[optB88-vdW on rev-vdW-DF2 geometries] clean Cu(111), ordered monolayer of the carboxylic acid C19H38O2 (R-COOH → RCOO* + ½ H2, R = octadecyl) (remark: not checked against measurements; a small difference, which magnifies errors): reaction energy per additional molecule as coverage goes from 3.64 to 4.55 nm⁻² (negative if favourable) = -3.1 eV, reaction energy per additional molecule as coverage goes from 4.55 to 5.21 nm⁻² (negative if favourable) = -3.0 eV
[r2SCAN+rVV10] a-WO3 with 4.1 OH/nm² (W native oxide model), inhibitor layer of butanethiol (bound by BuSH + OH* → C4H9S* + H2O), slab cell with a surface area of 1.46 nm² (remark: this method missed its lab check on layers' densities and losses; one patch of a glass that a learned potential made; the full layer is unfavourable at 200 °C and 100 Pa; this layer may not form): coverage-dependent reaction energy per added molecule (3.4 to 4.1 molecules per nm²) = 0.37 eV
[HSE06-D3(BJ)//r2SCAN+rVV10] amorphous Ta2O5 with 4.7 OH per nm², inhibitor layer of (dimethylamino)trimethylsilane (bound by SiMe3(NMe2) + H* → SiC3H9* + C2H7N), 1.27 nm² cell (remark: r2SCAN+rVV10 missed its lab check on layers' densities and losses; one patch of a glass that a learned potential made; the slab has a lower form): coverage-dependent reaction energy per added molecule (0 to 0.8 molecules per nm²) = -1.30 eV, coverage-dependent reaction energy per added molecule (0.8 to 1.6 molecules per nm²) = -1.35 eV, coverage-dependent reaction energy per added molecule (1.6 to 2.4 molecules per nm²) = -1.22 eV, coverage-dependent reaction energy per added molecule (2.4 to 3.1 molecules per nm²) = -1.21 eV, coverage-dependent reaction energy per added molecule (3.1 to 3.9 molecules per nm²) = -0.65 eV, coverage-dependent reaction energy per added molecule (3.9 to 4.7 molecules per nm²) = 1.77 eV
[r2SCAN+rVV10] clean W(110), inhibitor layer of butanoic acid (bound by nPrCOOH → C4H7O* + O* + ½ H2), slab cell with a surface area of 1.48 nm² (remark: this method missed its lab check on layers' densities and losses; the first product reacted further): coverage-dependent reaction energy per added molecule (0 to 0.7 molecules per nm²) = -4.24 eV, coverage-dependent reaction energy per added molecule (0.7 to 1.3 molecules per nm²) = -4.39 eV, coverage-dependent reaction energy per added molecule (1.3 to 2 molecules per nm²) = -4.47 eV, coverage-dependent reaction energy per added molecule (2 to 2.7 molecules per nm²) = -3.83 eV, coverage-dependent reaction energy per added molecule (2.7 to 3.4 molecules per nm²) = -2.81 eV, coverage-dependent reaction energy per added molecule (3.4 to 4 molecules per nm²) = -2.73 eV
[r2SCAN+rVV10 on rev-vdW-DF2 geometries] hydroxylated α-quartz SiO2(0001) (9.7 geminal silanols/nm²), ordered monolayer of the aminosilane C15H35NOSi (O-H* + R-SiMe2(NMe2) → O-SiMe2R* + HNMe2, R = 11-hydroxyundecyl) (remark: not checked against measurements; a small difference, which magnifies errors): reaction energy per additional molecule as coverage goes from 1.95 to 2.44 nm⁻² (negative if favourable) = -1.2 eV, reaction energy per additional molecule as coverage goes from 2.44 to 3.25 nm⁻² (negative if favourable) = -0.7 eV
[r2SCAN+rVV10 on rev-vdW-DF2 geometries] bare monoclinic HfO2(001) substrate, ordered monolayer of the alcohol C8H18O (R-OH → RO* + H*, R = octyl, H* on a surface anion) (remark: not checked against measurements; a small difference, which magnifies errors): reaction energy per additional molecule as coverage goes from 2.53 to 3.79 nm⁻² (negative if favourable) = -2.8 eV
[ωB97M-V//r2SCAN+rVV10] amorphous Al2O3 surface with an OH density of 7.2 nm⁻², inhibitor layer of benzenethiol (bound by PhSH + OH* → C6H5S* + H2O), slab cell with a surface area of 1.11 nm² (remark: r2SCAN+rVV10 missed its lab check on layers' densities and losses; one patch of a glass that a learned potential made; the slab has a lower form): coverage-dependent reaction energy per added molecule (0 to 0.9 molecules per nm²) = -0.27 eV, coverage-dependent reaction energy per added molecule (0.9 to 1.8 molecules per nm²) = -0.18 eV
[optB88-vdW on rev-vdW-DF2 geometries] adsorbate-free Cu2O(111), ordered monolayer of the sulfonic acid C18H38O3S (R-SO3H → RSO3* + H*, R = octadecyl, H* on a surface anion) (remark: not checked against measurements; a non-stoichiometric surface may be more stable; a small difference, which magnifies errors; at one density or more, not every molecule is bonded to the surface; at one density or more, protons moved, so the layer isn't quite the equation's product; at one density or more, includes a rearrangement of the surface): reaction energy per additional molecule as coverage goes from 3.23 to 4.84 nm⁻² (negative if favourable) = -3.0 eV
[rev-vdW-DF2//r2SCAN+rVV10] TiN(100) (clean surface), inhibitor layer of trimethylamine (bound by NMe3 → C3H8N* + ½ H2), slab cell with a surface area of 1.78 nm² (remark: r2SCAN+rVV10 missed its lab check on layers' densities and losses; its electronic state is in doubt; this layer may not form): coverage-dependent reaction energy per added molecule (0 to 0.6 molecules per nm²) = -0.22 eV, coverage-dependent reaction energy per added molecule (0.6 to 1.1 molecules per nm²) = -0.28 eV, coverage-dependent reaction energy per added molecule (1.1 to 1.7 molecules per nm²) = -0.30 eV, coverage-dependent reaction energy per added molecule (1.7 to 2.2 molecules per nm²) = -0.35 eV, coverage-dependent reaction energy per added molecule (2.2 to 2.8 molecules per nm²) = -0.17 eV, coverage-dependent reaction energy per added molecule (2.8 to 3.4 molecules per nm²) = 0.76 eV
[optB88-vdW on rev-vdW-DF2 geometries] clean TiO2 anatase (101), ordered monolayer of the phosphonic acid C11H25O3P (R-PO(OH)2 → RPO3H* + H*, R = undecyl, H* on a surface anion) (remark: not checked against measurements; a small difference, which magnifies errors; at one density or more, protons moved, so the layer isn't quite the equation's product): reaction energy per additional molecule as coverage goes from 3.45 to 5.17 nm⁻² (negative if favourable) = -2.8 eV
[r2SCAN+rVV10 on rev-vdW-DF2 geometries] clean Mo(110), ordered monolayer of the sulfonic acid C18H38O3S (R-SO3H → RSO3* + ½ H2, R = octadecyl) (remark: not checked against measurements; a small difference, which magnifies errors): reaction energy per additional molecule as coverage goes from 3.58 to 4.09 nm⁻² (negative if favourable) = -4.2 eV, reaction energy per additional molecule as coverage goes from 4.09 to 4.77 nm⁻² (negative if favourable) = -4.8 eV
[rev-vdW-DF2//r2SCAN+rVV10] clean C54-TiSi2(001), inhibitor layer of (dimethylamino)trimethylsilane (bound by SiMe3(NMe2) → SiC3H9* + C2H6N*), slab cell with a surface area of 1.57 nm² (remark: r2SCAN+rVV10 missed its lab check on layers' densities and losses; the slab has a lower form): coverage-dependent reaction energy per added molecule (0 to 0.6 molecules per nm²) = -1.35 eV
[optB88-vdW//r2SCAN+rVV10] a-Si3N4 surface bearing 4.3 NH2 groups and 4.3 NH groups per nm², inhibitor layer of ethanethiol (bound by EtSH + NH2* → C2H5S* + NH3), slab cell with a surface area of 1.16 nm² (remark: r2SCAN+rVV10 missed its lab check on layers' densities and losses; one patch of a glass that a learned potential made; the slab has a lower form; this layer may not form): coverage-dependent reaction energy per added molecule (0 to 0.9 molecules per nm²) = -0.40 eV, coverage-dependent reaction energy per added molecule (0.9 to 1.7 molecules per nm²) = -0.26 eV, coverage-dependent reaction energy per added molecule (1.7 to 2.6 molecules per nm²) = -0.25 eV, coverage-dependent reaction energy per added molecule (2.6 to 3.4 molecules per nm²) = -0.20 eV, coverage-dependent reaction energy per added molecule (3.4 to 4.3 molecules per nm²) = 0.43 eV
[RPBE//r2SCAN+rVV10] clean Ru(0001), inhibitor layer of thiophene (bound by thiophene → C4H4S*), slab cell with a surface area of 1.57 nm² (remark: r2SCAN+rVV10 missed its lab check on layers' densities and losses; a denser layer of further products may form): coverage-dependent reaction energy per added molecule (1.9 to 2.5 molecules per nm²) = -0.18 eV
[r2SCAN+rVV10 on rev-vdW-DF2 geometries] clean Ag(111), ordered monolayer of the phosphonic acid C12H27O3P (R-PO(OH)2 → RPO3H* + ½ H2, R = dodecyl) (remark: not checked against measurements; a small difference, which magnifies errors): reaction energy per additional molecule as coverage goes from 3.47 to 3.97 nm⁻² (negative if favourable) = -2.6 eV, reaction energy per additional molecule as coverage goes from 3.97 to 4.63 nm⁻² (negative if favourable) = -2.1 eV
[RPBE//r2SCAN+rVV10] clean Pt(111), inhibitor layer of acetylacetone (enol) (bound by Hacac → C5H7O2* + ½ H2), slab cell with a surface area of 1.67 nm² (remark: r2SCAN+rVV10 missed its lab check on layers' densities and losses; the first product reacted further): coverage-dependent reaction energy per added molecule (0 to 0.6 molecules per nm²) = 0.50 eV, coverage-dependent reaction energy per added molecule (0.6 to 1.2 molecules per nm²) = 0.60 eV, coverage-dependent reaction energy per added molecule (1.2 to 1.8 molecules per nm²) = 0.73 eV, coverage-dependent reaction energy per added molecule (1.8 to 2.4 molecules per nm²) = 1.33 eV, coverage-dependent reaction energy per added molecule (2.4 to 3 molecules per nm²) = 1.59 eV